DFT results

Formula, Space group, Method, Lowest Γ-point phonon frequency excluding acoustic modes (imaginary reported as negative) [cm⁻¹]
KCaZrBiO6, F-43m, SevenNet-l3i5 (machine-learned potential), -188.7
wurtzite CdSe, P63mc, r2SCAN, 33.99